Computed values

Zr<sub>5</sub>TiN<sub>6</sub> [C2/m, #12], dilute limit of Y doping
functional: r2SCAN meta-GGA
solution energy of Y: -3.01 eV
solution energy of Y referenced to its chemical potential at saturation: -0.04 eV
volume change per Y solute atom: 8.8 Å3

HfVB4 [P6/mmm], dilute Y solute
functional: r2SCAN meta-GGA
solution energy of Y: -1.80 eV
solution energy of Y referenced to its chemical potential at saturation: 0.68 eV
volume change per Y solute atom: 4.5 Å3

V<sub>4</sub>SiC<sub>2</sub> [Cmcm, #63], dilute limit of Y doping
functional: r2SCAN meta-GGA
solution energy of Y: 0.80 eV
solution energy of Y referenced to its chemical potential at saturation: 1.52 eV
volume change per Y solute atom: 13.0 Å3

ScHf<sub>6</sub>N<sub>8</sub> [Fm-3m, #225], dilute limit of Y doping
functional: r2SCAN meta-GGA
solution energy of Y: -1.84 eV
solution energy of Y referenced to its chemical potential at saturation: 1.33 eV
volume change per Y solute atom: 6.0 Å3